| compound | symmetry | system | functional | result |
|---|---|---|---|---|
| SrBPO$_5$ | P3$_1$21 | for T = 300 K | DFT-r2SCAN | median heat-carrier speed in the most thermally conductive direction 3.1 km s⁻¹; median lifetime of heat-carrying phonons along the direction of highest thermal conductivity 0.88 ps |
| CrTeS | P3m1 | for T = 300 K | r²SCAN+rVV10 | median v$_g$ of heat-carrying phonons along the direction of lowest κ 1.2 km s⁻¹; median τ of heat-carrying phonons along the direction of lowest κ 39 ps |
| zirconium selenide ZrSe$_2$ | R-3m | for T = 300 K | r²SCAN+rVV10 | median v$_g$ of heat-carrying phonons along the direction of lowest κ 2.0 km s⁻¹; median τ of heat-carrying phonons along the direction of lowest κ 63 ps |
| MgBa$_2$AsP | Cmc2$_1$ | for T = 300 K | r²SCAN+rVV10 | median heat-carrier speed in the most thermally conductive direction 1.7 km s⁻¹; median lifetime of heat-carrying phonons along the direction of highest thermal conductivity 15 ps |
| strontium aluminum phosphide Sr$_3$AlP$_3$ | Pnma | for T = 600 K | r²SCAN+rVV10 | median heat-carrier speed in the most thermally conductive direction 1.6 km s⁻¹; median lifetime of heat-carrying phonons along the direction of highest thermal conductivity 3.4 ps |
| PbNiSe$_2$O$_6$ | Cmc2$_1$ | for T = 300 K | r²SCAN+U | median heat-carrier speed in the most thermally conductive direction 1.4 km s⁻¹; median lifetime of heat-carrying phonons along the direction of highest thermal conductivity 3.1 ps |
| CaMn8S16 | P-3m1 | at 600 K | r²SCAN+rVV10 | median heat-carrier speed in the most thermally conductive direction 2.5 km s⁻¹; median lifetime of heat-carrying phonons along the direction of highest thermal conductivity 4.3 ps |
| ZrNI | R-3m | for T = 600 K | r²SCAN+rVV10 | median heat-carrier speed in the most thermally conductive direction 2.2 km s⁻¹; median lifetime of heat-carrying phonons along the direction of highest thermal conductivity 9.6 ps |